When N_O-Cuᵢ in α-aluminum oxide (charge -1, spin 1/2, about C1 symmetry, nucleus: O with 4 Al at 1.85 to 2.00 Å, 1.9 Å from the atom with the most spin) is calculated with r2SCAN on HSE06 geometries (remark: this charge is never the stable one; in a test radical the isotropic part was over 25% off the all-electron value), the isotropic ¹⁷O hyperfine coupling a is -31.9 MHz and the axial ¹⁷O hyperfine coupling b (A∥ = a + 2b) is -2.16 MHz. When C on O's site next to Ti on Hf's site in monoclinic HfO2 (space group P21/c) (charge +1, spin 1/2, on the O site with 3 Hf at a mean 2.08 Å, about C1 symmetry, nucleus: O with 1 C at 1.39 Å, 1 Ti at 2.06 Å and 2 Hf at 2.34 to 2.56 Å, 1.39 Å from the atom with the most spin) is calculated with r2SCAN on HSE06 geometries (remark: this charge is never the stable one; in a test radical the isotropic part was over 25% off the all-electron value), the isotropic ¹⁷O hyperfine coupling a is -24.6 MHz and the axial ¹⁷O hyperfine coupling b (A∥ = a + 2b) is -16.9 MHz. We ran PBEsol on HSE06 geometries on vanadium (V, which isn't a vacancy) on Ti's site in anatase TiO2 (space group I41/amd) (charge +2, spin 1/2, about C1 symmetry, nucleus: O with 3 Ti at 1.91 to 2.00 Å, 2.72 Å from the atom with the most spin, mean of 2 alike) (remark: a lower, rearranged state exists) and found that its isotropic ¹⁷O hyperfine coupling a is -6.58 MHz, its axial ¹⁷O hyperfine coupling b (A∥ = a + 2b) is -9.43 MHz and its net spin on the atom (in its Voronoi cell) is 0.060 electrons. We ran PBEsol on HSE06 geometries on N_O-Ta_Zr in monoclinic zirconium dioxide (space group P2₁/c) (charge +1, spin 1/2, on the O site with 3 Zr at a mean 2.09 Å, about C1 symmetry, nucleus: O with 3 Zr at 2.03 to 2.18 Å, 2.81 Å from the atom with the most spin) (remark: this charge is never the stable one) and found that its isotropic ¹⁷O hyperfine coupling a is -7.63 MHz, its axial ¹⁷O hyperfine coupling b (A∥ = a + 2b) is -6.39 MHz, its quadrupole coupling eQVzz/h of ¹⁷O is -0.90 MHz and its net spin on the atom (in its Voronoi cell) is 0.040 electrons. We ran DD-PBE0 on HSE06 geometries on a S_O center in beta-gallium(III) oxide (charge +1, spin 1/2, on the O site with 3 Ga at a mean 1.91 Å, about C1 symmetry, nucleus: O with 3 Ga at 1.85 to 1.92 Å, 3.24 Å from the atom with the most spin) (remark: this charge is never the stable one) and found that its isotropic ¹⁷O hyperfine coupling a is -11.0 MHz, its axial ¹⁷O hyperfine coupling b (A∥ = a + 2b) is -4.76 MHz, its quadrupole coupling eQVzz/h of ¹⁷O is 6.91 MHz and its net spin on the atom (in its Voronoi cell) is 0.029 electrons. We ran DD-PBE0 on HSE06 geometries on Ga_Si-Ge_Si in quartz (silicon dioxide) (space group P3₂21) (charge +1, spin 1, about C1 symmetry, nucleus: O with 1 Si at 1.70 Å and 1 Ga at 1.90 Å, 2.84 Å from the atom with the most spin) and found that its isotropic ¹⁷O hyperfine coupling a is -33.1 MHz, its axial ¹⁷O hyperfine coupling b (A∥ = a + 2b) is -67.0 MHz, its quadrupole coupling eQVzz/h of ¹⁷O is -14.4 MHz and its net spin on the atom (in its Voronoi cell) is 0.897 electrons. We ran r2SCAN on HSE06 geometries on an Ag_Hf center in ordered Hf₀.₅Zr₀.₅O₂ (space group Pc) (polar orthorhombic phase, Hf and Zr in alternate (001) planes, charge -2, spin 1/2, about C1 symmetry, nucleus: O with 1 Hf at 2.12 Å, 2 Zr at 2.14 to 2.21 Å and 1 Ag at 2.28 Å, 2.28 Å from the atom with the most spin) (remark: in a test radical the isotropic part was over 25% off the all-electron value) and found that its isotropic ¹⁷O hyperfine coupling a is -41.7 MHz and its axial ¹⁷O hyperfine coupling b (A∥ = a + 2b) is -16.8 MHz.